compound	case	method	remark	result
amorphous In-Ga-O with In:Ga = 2:1	In atom (bonded to 6 O; 2.70 Å from the defect) at interstitial H (charge -1; as a hydroxyl; nearest metals Ga at 2.4 Å, In at 2.7 Å, In at 2.8 Å, Ga at 2.8 Å and In at 3.0 Å)	DFT-r2SCAN	such values missed their lab check, which had only other elements; a learned potential made the glass; it may ionize in a larger cell; metals trap two of the electrons, and in HSE06 such forms are almost never as stable as charge +1	indium-115 quadrupolar coupling C_Q 294 MHz; EFG asymmetry parameter η 0.33
amorphous In-Zn oxide (In:Zn = 2:1)	In atom (bonded to 6 O at 2.17 to 2.33 Å), defect-free, quenched sample 4	HSE06 on r²SCAN geometries	such values missed their lab check, which had only other elements; a learned potential made the glass	indium-115 quadrupolar coupling C_Q -158 MHz
In2O3 in the amorphous state	In atom (bonded to 6 O; 3.37 Å from the defect) at an O vacancy (charge +2; the missing O was bonded to 3 In; nearest metals In at 2.2 Å, In at 2.4 Å, In at 2.6 Å, In at 3.0 Å and In at 3.4 Å)	LAK on r²SCAN geometries	such values missed their lab check, which had only other elements; a learned potential made the glass	indium-115 quadrupolar coupling C_Q 148 MHz
amorphous In-Zn oxide (In:Zn = 5:1)	In atom (bonded to 5 O at 2.07 to 2.20 Å), defect-free, quenched sample 5	HSE06 on r²SCAN geometries	such values missed their lab check, which had only other elements; a learned potential made the glass	indium-115 quadrupolar coupling C_Q 127 MHz
a-In–Ga–Zn–O with cation ratio In:Ga:Zn = 3:2:1	In atom (with a share of the trapped electrons; neighbours O at 2.18, 2.19 and 2.36 Å; nearest metal Zn at 3.01 Å; 2.35 Å from the defect) at an O vacancy holding one H (charge -1; as H on metal; the missing O was bonded to 4 In; nearest metals In at 1.9 Å, In at 2.1 Å, In at 2.4 Å, In at 2.9 Å and Ga at 3.5 Å)	DFT-r2SCAN	such values missed their lab check, which had only other elements; a learned potential made the glass; it may ionize in a larger cell; metals trap two of the electrons, and in HSE06 such forms are almost never as stable as charge +1	indium-115 quadrupolar coupling C_Q -283 MHz; EFG asymmetry parameter η 0.63
a-In–Ga–Zn–O with cation ratio In:Ga:Zn = 3:1:1	In atom (with a share of the trapped electrons; neighbours O at 2.12, 2.16, 2.31 and 2.39 Å; nearest metal Zn at 3.13 Å; 1.86 Å from the defect) at an O vacancy (charge 0; the missing O was bonded to 4 In; nearest metals In at 1.9 Å, In at 2.3 Å, In at 2.6 Å, In at 2.6 Å and In at 2.8 Å)	LAK on r²SCAN geometries	such values missed their lab check, which had only other elements; a learned potential made the glass; it may ionize in a larger cell	indium-115 quadrupolar coupling C_Q -179 MHz; EFG asymmetry parameter η 0.52